Calculated properties

Formula & Case & Method & Remark & Thermochemical threshold energy at 0 K [eV] \\
\hline
CF$_{3}$CH$_{2}$⁻ + CH$_{3}$⁺ ion-pair channel of gas-phase CF$_{3}$CH$_{2}$CH$_{3}$ under electron impact & parent molecule: 1,1,1-trifluoropropane & CCSD(T)//ωB97X-D3(BJ) & not checked against measurements & 12.36 \\
Rh(CO) + Br⁻ channel of DEA to gaseous RhBr(CO) & - & B2GP-PLYP-D3(BJ)//ωB97X-D3(BJ) & not checked against measurements & -0.58 \\
the gas-phase dissociative electron attachment e⁻ + HfHF → HfF⁻ + H & - & CCSD(T)//ωB97X-D3(BJ) & not checked against measurements & 2.52 \\
the gas-phase dissociative electron attachment e⁻ + AlHEt2 → AlEt2 + H⁻ & - & CCSD(T)//ωB97X-D3(BJ) & not checked against measurements & 2.89 \\
the gas-phase dissociative electron attachment e⁻ + Se(NMe2)(OH) → Se(OH) + NMe2⁻ & - & CCSD(T)//ωB97X-D3(BJ) & not checked against measurements & 1.81 \\
gas-phase reaction e + SiH$_{2}$FCl → SiHFCl + H⁺ + 2e & - & B2GP-PLYP-D3(BJ)//ωB97X-D3(BJ) & not checked against measurements & 17.48 \\
the gas-phase dissociative ionization e⁻ + Ga(MeCp)Me2 → GaMe2 + MeCp⁺ + 2 e⁻ & - & B2GP-PLYP-D3(BJ)//ωB97X-D3(BJ) & not checked against measurements; a ground state's spin is unsure & 10.89 \\
gas-phase dissociative electron attachment e⁻ + dmae → (CH3)2NCH2CHO + H⁻ & parent molecule: 2-dimethylaminoethoxyl radical & ωB97M-V//ωB97X-D3(BJ) & not checked against measurements & 0.01 \\
the gas-phase ion-pair formation e⁻ + NH2OH → H2NO⁺ + H⁻ + e⁻ & parent molecule: hydroxylamine & B2GP-PLYP-D3(BJ)//ωB97X-D3(BJ) & not checked against measurements & 11.77 \\
gas-phase dissociative electron attachment e⁻ + GeH2(SMe2) → GeH2⁻ + Me2S & - & CCSD(T)//ωB97X-D3(BJ) & not checked against measurements & -0.11 \\
the gas-phase dissociative electron attachment e⁻ + SiMeCl2 → SiMeCl⁻ + Cl & - & PBE0-D3(BJ)//ωB97X-D3(BJ) & not checked against measurements & 2.59 \\
electron-impact ion-pair formation from gas-phase SnF$_{2}$(OH)$_{2}$ giving SnF(OH)$_{2}$⁺ and F⁻ & - & PBE0-D3(BJ)//ωB97X-D3(BJ) & not checked against measurements & 10.03 \\
gas-phase ion-pair formation e⁻ + Hhfac → CF3C(O)CHC(CF2)OH⁺ + F⁻ + e⁻ & parent molecule: hexafluoroacetylacetone (enol) & PBE0-D3(BJ)//ωB97X-D3(BJ) & not checked against measurements & 10.01 \\
the gas-phase dissociative electron attachment e⁻ + Ge(O)Me2 → GeMe2⁻ + O & - & CCSD(T)//ωB97X-D3(BJ) & not checked against measurements & 4.32 \\
the gas-phase dissociative ionization e⁻ + InCl2(OtBu) → InCl2⁺ + OtBu + 2 e⁻ & - & ωB97M-V//ωB97X-D3(BJ) & not checked against measurements & 11.13 \\
electron-impact ion-pair formation from gas-phase IrH(PF$_{3}$)$_{4}$ giving Ir(PF$_{3}$)$_{4}$⁺ and H⁻ & - & PBE0-D3(BJ)//ωB97X-D3(BJ) & not checked against measurements & 9.92 \\
CoH⁺ + O + 2e⁻ channel in electron ionization of gaseous Co(O)H & - & ωB97M-V//ωB97X-D3(BJ) & not checked against measurements; unsure, as CCSD(T) disagrees & 11.72 \\
gas-phase dissociative ionization e⁻ + TaCl4(dmae) → TaCl4 + dmae⁺ (rearranged) + 2 e⁻ & dmae: 2-dimethylaminoethoxo & ωB97M-V//ωB97X-D3(BJ) & not checked against measurements & 9.73 \\
the gas-phase dissociative ionization e⁻ + BMeF → BMe + F⁺ + 2 e⁻ & - & B2GP-PLYP-D3(BJ)//ωB97X-D3(BJ) & not checked against measurements & 23.42 \\
gas-phase ion-pair formation e⁻ + MgCp(NHMe) → MgCp⁻ + NHMe⁺ (rearranged) + e⁻ & - & ωB97M-V//ωB97X-D3(BJ) & not checked against measurements & 8.12 \\
gas-phase dissociative ionization e⁻ + TiCp2Me2 → TiCpMe2⁺ + Cp + 2 e⁻ & - & ωB97M-V//ωB97X-D3(BJ) & not checked against measurements & 9.83 \\
SbI + I⁻ channel of DEA to gaseous SbI$_{2}$ & - & r2SCAN-D4//ωB97X-D3(BJ) & not checked against measurements & -0.93 \\
electron-impact dissociative attachment of SiFClI2 gas forming SiFI2 and Cl⁻ & - & CCSD(T)//ωB97X-D3(BJ) & not checked against measurements & 1.01 \\
the gas-phase dissociative ionization e⁻ + RuMe4 → RuMe3 + CH3⁺ + 2 e⁻ & - & B2GP-PLYP-D3(BJ)//ωB97X-D3(BJ) & not checked against measurements & 12.48 \\